PbCa2Cl6 [P-31m], P-31m order with 67% unlike pairs / HSE06+D3 / average volume per atom 30 A^3/atom